Calculated properties

rhombohedral Cr3Se2Te [No. 166], (01-12) surface by r²SCAN+rVV10 -> E_surf 0.69 J/m^2